First-principles data

Si(100)-(2×1), with one H on each dimer atom, Si atom (in Cl2Si; bonded to 2 Cl, and to 2 Si of the surface) of reacted SiCl2 (inserted into a surface Si-Si bond), coverage 0.85 per nm² by PBEsol ΔSCF on r²SCAN+rVV10 geometries (remark: its lab check passed, but had no case like this; other products may be lower) → core-level Si 2p3/2 binding energy (from the vacuum level of the adsorbate-free surface, calibrated to one measured line) 105.68 eV, core-level Si 2p3/2 binding-energy shift (relative to the substrate's own line) 1.69 eV
zinc blende GaN with Nd on 33.3% of the cation sites, stress-free, one quasi-random Ga32Nd16N48 cell by HSE06 on r²SCAN+rVV10 geometries (remark: not checked against measurements; 4f levels left out) → highest filled level relative to the wurtzite phase's (aligned at the anions) -0.07 eV, lowest empty level relative to the wurtzite phase's (aligned at the anions) 0.06 eV
reaction GeBr⁻(g) → Ge(g) + Br⁻(g) by ωB97M-V//ωB97X-D3(BJ) (remark: not checked against measurements; an atom's spin-orbit lowering may be too small) → dissociation energy at 0 K 1.51 eV
clean Ir(111), O atom (bonded to C, and to Ir of the surface; accepting an H bond from O) of intact adsorbed acetylacetone (enol), surface coverage 0.98 nm⁻² by r²SCAN ΔSCF on r²SCAN+rVV10 geometries (remark: not checked against measurements) → core-level O 1s binding-energy shift (relative to O bonded to C in gaseous Hacac, after adding the adsorbate-free surface's work function) -1.33 eV, initial-state part of the O 1s shift (relative to O bonded to C in gaseous Hacac, after adding the adsorbate-free surface's work function) 1.82 eV, final-state (screening) part of the O 1s shift (relative to O bonded to C in gaseous Hacac, after adding the adsorbate-free surface's work function) -3.15 eV
clean W(110), Mo(CO)6 adsorbed on a full inhibitor layer of CF3COOH (bound by CF3COOH → C2OF3* + O* + ½ H2; 3.4 per nm²), less one molecule per cell,, 1.48 nm² periodic slab model by rev-vdW-DF2//r²SCAN+rVV10 (remark: not checked against measurements; the adsorbed precursor has a lower state, perhaps behind a barrier) → molecular adsorption energy (negative if bound) -1.03 eV
bond-breaking step that turns adsorbed AlH(CH3) into adsorbed Al(CH3) plus hydrogen adatom on Al/Ni-terminated NiAl(110) by RPBE//rev-vdW-DF2 → activation barrier from the adsorbed reactant 0.10 eV
lanthanum and silicon co-doped monoclinic ZrO2 (P21/c) on 12.5% and 6.25% of cation sites respectively, with 3.12% of O sites vacant for charge compensation, zero stress, one Zr26La4Si2O62 special quasirandom structure (SQS) by PBEsol (remark: not checked against measurements) → shortest edge of the pseudocubic cell 5.217 Å, middle edge of the pseudocubic cell 5.242 Å, longest edge of the pseudocubic cell 5.345 Å
Cl atom transfer from adsorbed SiCl3 to the Si-terminated NiSi2(111) surface, leaving SiCl2* by harmonic transition-state theory on r²SCAN+rVV10//rev-vdW-DF2 (remark: the same calculation in rev-vdW-DF2 missed its lab check on barriers) → log10 of the forward rate constant in s⁻¹ (200 °C) 1.8, log10 of the forward rate constant in s⁻¹ (300 °C) 3.7, log10 of the forward rate constant in s⁻¹ (400 °C) 5.0, log10 of the backward rate constant in s⁻¹ (300 °C, per site at unit coverages) 4.6
β-Si3N4 (P63/m), interstitial Ir atom (Ir_i), spin state with total moment 1 μB for defect charge 0 and 0 μB for defect charge -1 by HISS + one-dimensional multiphonon theory with HSE06 coupling (remark: the carrier changes its orbital on the way; such values missed their lab check badly, and real capture can be far faster) → direct multiphonon capture cross-section at 300 K (electron capture at charge 0) 1e-18 cm²
hydroxylated monoclinic ZrO2(-111) with 4.5 bridging OH nm⁻², reaction Mo(MeCp)(CO)2(NO) → Mo(MeCp)(CO)(NO)* + CO (Mo(MeCp)(CO)2(NO) = dicarbonyl(methylcyclopentadienyl)(nitrosyl)molybdenum), in-plane cell area 1.33 nm², pressure of the gas 10 Pa by transition-state theory on ωB97M-V//r²SCAN+rVV10 (remark: r2SCAN+rVV10 missed its lab check on sticking probabilities; a lower path may exist) → log10 of the net rate per site in s⁻¹, ignoring competing reactions (150 °C) 1.3, log10 of the net rate per site in s⁻¹, ignoring competing reactions (250 °C) 0.7, log10 of the net rate per site in s⁻¹, ignoring competing reactions (350 °C) 0.3, log10 of the net rate per site in s⁻¹, ignoring competing reactions (450 °C) 0.0
gaseous Si(nBu)F2⁺, singlet, cation of: butyldifluorosilicon by ωB97X-D3(BJ) → Si-C distance (center to ligand) 1.815 Å, Si-F distance (center to ligand) 1.554 Å, smallest C-Si-F angle 121 degrees, largest C-Si-F angle 123 degrees, F-Si-F angle 113 degrees
amorphous Al2O3 surface with an OH density of 7.2 nm⁻², MoO2Cl2 adsorbed on a full inhibitor layer of acetic acid (bound by AcOH + OH* → C2H3O2* + H2O; 5.4 per nm²), less one molecule per cell,, in-plane cell area 1.11 nm², pressure of the gas 10 Pa by transition-state theory on rev-vdW-DF2//r²SCAN+rVV10 (remark: not checked against measurements; one patch of a glass that a learned potential made; the reference layer relaxed to a lower form; the slab has a lower form; with estimated vibrations) → log10 of the equilibrium fractional coverage by the intact molecule, ignoring reactions (400 °C) -7.0
orthorhombic LaPt (Cmcm), r2SCAN-optimized geometry with lattice parameters a < c < b by HSE06 + Boltzmann transport with a constant relaxation time (remark: the same calculation in r2SCAN missed its lab check on Hall coefficients for a constant mean free path) → ordinary weak-field Hall coefficient at 295 K (negative if electron-like) (field along a) -0.587 ×10⁻¹⁰ m³/C, ordinary weak-field Hall coefficient at 295 K (negative if electron-like) (field along b) -0.793 ×10⁻¹⁰ m³/C, ordinary weak-field Hall coefficient at 295 K (negative if electron-like) (field along c) -0.371 ×10⁻¹⁰ m³/C, ordinary weak-field Hall coefficient at 295 K (negative if electron-like) (averaged over directions) -0.584 ×10⁻¹⁰ m³/C
amorphous InGaZnO_x (In/Ga/Zn molar ratio 10/1/1), O atom (neighbours In at 2.08 Å (which has 6 O), In at 2.12 Å (5 O), In at 2.17 Å (5 O)), quenched sample no. 4, free of defects, convolved with a 1 eV broadening function, energies calibrated on the observed peak of ZnO by r²SCAN with a full core hole (remark: such values missed their lab check; a learned potential made the glass) → peak energy of the O K-edge absorption (5th of 5 peaks) 544.2 eV
Hf0.5Zr0.5O2 with the antipolar Pbca structure, epitaxially strained to the (001) plane of the polar phase at +2% biaxial strain, in its own lowest-energy orientation, single Hf16Zr16O64 SQS by HSE06 on r²SCAN+rVV10 geometries (remark: not checked against measurements) → energy relative to the polar Pca21 film -12.1 meV per formula unit
vacuum-separated HfO2 (112) slab containing 8 cation planes and constructed from the tetragonal structure (space group P42/nmc), top and bottom surfaces each with 3 HCl added per 36 Å², Miller indices of the 3.6 × 3.6 × 5.2 Å cell by one-shot HSE06 on r²SCAN+rVV10 orbitals and geometries (remark: not checked against measurements; it may have no barrier to the lower form; sensitive to the arrangement of H; only metastable) → change in ionisation energy from the bare film (from the bulk band edge, mean of both faces) 2.85 eV
gaseous SiHMe2Cl⁻, doublet, anion of: chlorodimethylsilane by ωB97X-D3(BJ) (remark: the ion is at best metastable) → Cl-Si-H angle 158 degrees
Si adatom on Pd2Si(11-21) (Fe2P-type, Pd/Si-terminated), topmost atoms moved to the most favorable positions found, as-cut periodicity retained by r2SCAN (remark: not checked against measurements; the vibrations may not be converged with the k-points; the crystal distorts easily, so it may depend on the cell; may be far off, as the crystal is nearly unstable; the path runs obliquely to this direction) → Vineyard attempt frequency (across [11-2]) 9.8 THz
HfF4 surface with (100) orientation, reaction HfBr4* → Hf vacancy + HfBr4(g) at a top Hf atom (originally bonded to 6 F), in-plane supercell area: 1.52 nm2 by HSE06-D3(BJ)//r²SCAN+rVV10 (remark: not checked against measurements; a state may be metastable) → desorption energy of the etch product 1.93 eV
5-atom Cu nanocluster on a bare rutile TiO2(110) support, most stable configuration found, no reaction with the surface by rev-vdW-DF2 (remark: the same calculation in r2SCAN+rVV10 missed its lab check; depends on the slab's thickness) → binding energy per atom against isolated adatoms (positive if bound) 0.67 eV, energy per atom relative to the bulk metal 1.10 eV, binding energy per atom against free atoms (positive if bound) 2.50 eV, energy to split into adsorbed clusters of 3 and 2 atoms 1.20 eV
the gas-phase dissociative ionization e⁻ + SiFCl2Br → SiFClBr + Cl⁺ + 2 e⁻ by CCSD(T)//ωB97X-D3(BJ) (remark: not checked against measurements) → thermochemical threshold energy at 0 K 17.66 eV
gaseous ClF5, name: chlorine pentafluoride by PBE0-D3(BJ)//ωB97X-D3(BJ) (remark: not checked against measurements) → vertical ionization energy 13.21 eV, adiabatic ionization energy 12.48 eV, vertical electron affinity 1.27 eV, adiabatic electron affinity 4.11 eV, anion vertical detachment energy 6.07 eV
rutile SnO2 (P42/mnm), Fe on Sn's site, charge 0, spin 2, about D2h symmetry, nucleus: Fe with 6 O at 1.91 to 2.06 Å, part of the defect and with the most spin by r²SCAN on HSE06 geometries → net spin on the atom (in its Voronoi cell) 3.537 electrons
layer of atomically adsorbed N on the (010) facet of ScSi terminated by scandium and silicon (indexed with c < a < b), periodic surface cell of 1.16 square nanometres by rev-vdW-DF2 (remark: the surface itself rearranges; lies above a mixture of thinner and denser layers in rev-vdW-DF2; the thin slab's top layer has slid) → work function (12.0 per nm²) 3.39 eV, mean Bader charge per adsorbate (12.0 per nm²) -2.04 e